First-principles data

With r2SCAN + SOC, we obtain for Cd2SnGeP4 (I-4, no. 82) (remark: The undoped crystal's own electrons and holes change the coefficient by 10 μV/K or more up to 10¹⁸ per cm³ at 900 K, and the second set's often at heavier doping and lower temperature too. Those values hang on the gap, and on giving electrons and holes the same relaxation time. r2SCAN usually makes a gap too narrow. HSE06 gives these bands a gap of 1.44 eV) a 600 K conductivity-to-relaxation-time ratio (undoped) of 0.00018 ×10¹⁸ per Ω m s and a 900 K conductivity-to-relaxation-time ratio (undoped) of 0.0095 ×10¹⁸ per Ω m s.